| crystal | symmetry | system | functional | result |
|---|---|---|---|---|
| MoPd3Ti4 | P4/mmm, No. 123 | - | DFT (r2SCAN) | net magnetization 0.00 μB/atom |
| MgPtTaO6 | P42nm | - | DFT (r2SCAN) | N(E_F) with SOC 0.47 per eV per atom; E_coh with spin-orbit coupling 5.55 eV/atom |
| Al3NbPd2 | P4/mmm, No. 123 | - | DFT (r2SCAN) | Drude plasma energy ħΩ_p 4.97 eV; RMS Fermi velocity 7.08 ×10⁵ m/s; figure of merit ρ_0λ 14.6 ×10⁻¹⁶ Ω m²; minimum plasma frequency 4.85 eV; largest principal value of ω_p 5.21 eV; electrical resistivity times electron mean free path (ρ·λ) for transport along the best axis 13.6 ×10⁻¹⁶ Ω m² |
| La2Sn9Sr | P4/mmm, No. 123 | Sn-119 Mossbauer data | DFT (r2SCAN) | ⟨δ⟩ relative to CaSnO3 or SnO2 2.52 mm/s |
| CrMnTa2 | Fm-3m, No. 225 | - | DFT (r2SCAN) | unscreened free-electron (Drude) plasma energy 5.49 eV; position of the lowest plasmon resonance 22.90 eV; absorptance averaged over the solar spectrum in the opaque limit 43 %; daylight transmittance of a 10 nm film 15 %; average interband contribution to Im(ε) in the 800–2500 nm range 21 |
| Tutton salt Tl2Mn(SeO4)2·6H2O | - | - | r2SCAN+U shifted to the HSE06 gap | direct absorption onset at α = 1 μm⁻¹ 4.85 eV; calculated offset of the absorption onset above the band gap 0.47 eV; direct absorption onset at α = 10 μm⁻¹ 6.03 eV; 589 nm absorption coefficient due to k-conserving transitions 0.00 per μm; theoretical maximum power conversion efficiency of a 0.5 μm thick solar cell from direct absorption 0.0 % |
| AcAl3Zn | I4mm, No. 107 | - | DFT (r2SCAN) | electron occupation of the 3p subshell per aluminum atom 2.3; occupied Al 3p band center relative to the Fermi level -3.34 eV |
| Al2Au3Sr | Pnma, No. 62 | - | DFT (r2SCAN) | N(E_F) with SOC 0.39 per eV per atom |
| RbAg3SeS | C2/m | - | DFT (r2SCAN) | distance to the convex hull 0.0 meV/atom; cohesive energy E_c 2.99 eV/atom; crystallographic density D_x 5.97 g/cm3 |
| O9Pb2V3 | P1, No. 1 | - | r2SCAN+U | electron occupation of the 6s subshell per lead atom 1.9; lead 6s band centre (filled states only, valence band top at zero) -6.13 eV; electron occupation of the 6p subshell per lead atom 0.8; lead 6p band centre (filled states only, valence band top at zero) -4.25 eV; electron occupation of the 3d subshell per vanadium atom 2.9; vanadium 3d band centre (filled states only, valence band top at zero) -4.10 eV |
| K3Pa2Te6Tl | C2/m, No. 12 | - | hybrid DFT (HSE06) | calculated min. direct gap 1.62 eV |
| InPPd3 | P1, No. 1 | - | DFT (r2SCAN) | bulk elastic modulus 108 GPa |
| MgHfPdAu | F-43m | - | DFT (r2SCAN) | R at λ = 450 nm 35 %; R at λ = 550 nm 43 %; R at λ = 633 nm 55 %; R at λ = 650 nm 60 % |
| Eu2PbSnTe4 | P4/mmm, No. 123 | - | r2SCAN+rVV10 | electron occupation of the 6s subshell per lead atom 1.9; lead 6s band centre (filled states only, valence band top at zero) -8.50 eV; electron occupation of the 6p subshell per lead atom 1.8; electron occupation of the 5d subshell per europium atom 1.4; electron occupation of the 4f subshell per europium atom 6.9; europium 4f band centre (filled states only, valence band top at zero) -0.15 eV |
| Cu2Ti3Zn | P2/m, No. 10 | - | DFT (r2SCAN) | mean Bader atomic volume of titanium 11.7 Å^3; mean Bader atomic volume of copper 17.4 Å^3; mean Bader atomic volume of zinc 17.8 Å^3 |
| InSn3Y2 | Cmmm, No. 65 | - | DFT (r2SCAN) | elastic shear modulus 29.6 GPa; Young modulus 76.7 GPa; transverse contraction ratio 0.30; crystallographic density D_x 6.94 g/cm3; bulk modulus B 61.4 GPa; universal anisotropy index (5G_V/G_R + K_V/K_R − 6) 0.40 |
| SSc2Se2 | C2/m, No. 12 | - | DFT (r2SCAN) | single-crystal elastic constant C44 24.6 GPa; single-crystal elastic constant C55 33.3 GPa; single-crystal elastic constant C66 33.8 GPa; single-crystal elastic constant C15 9.8 GPa; single-crystal elastic constant C25 1.0 GPa; single-crystal elastic constant C35 16.4 GPa |
| Ca2Pt2Zn15 | R-3m | - | DFT (r2SCAN) | mean Bader atomic volume of calcium 13.8 Å^3; mean Bader atomic volume of platinum 21.4 Å^3; mean Bader atomic volume of zinc 15.3 Å^3 |
| AgBa2In | P2_1/m, No. 11 | - | DFT (r2SCAN) | volume per atom 39.1 A^3/atom |
| Ag3F8Se | C222, No. 21 | - | hybrid DFT (HSE06) | max. abs. magnetic moment per Ag atom (within atomic spheres) 0.48 Bohr magnetons; max. abs. magnetic moment per F atom (within atomic spheres) 0.13 Bohr magnetons |
| In5Te | Cmmm, No. 65 | - | DFT (r2SCAN) | In–In nearest-neighbor distance 3.10 Å; shortest In–Te bond length 3.16 Å |
| Br2Rh2SeTe | Cm, No. 8 | - | r2SCAN+rVV10 | average electron effective mass 0.48 m₀ |
| MgAu2Zn | P4/mmm | - | DFT (r2SCAN) | single-crystal elastic constant C11 123 GPa; single-crystal elastic constant C12 102 GPa; single-crystal elastic constant C13 105 GPa; single-crystal elastic constant C33 119 GPa; single-crystal elastic constant C44 55.2 GPa; single-crystal elastic constant C66 60.5 GPa |
| Ag4GaMg | P4/mmm, No. 123 | - | DFT (r2SCAN) | volume per atom 17.4 A^3/atom |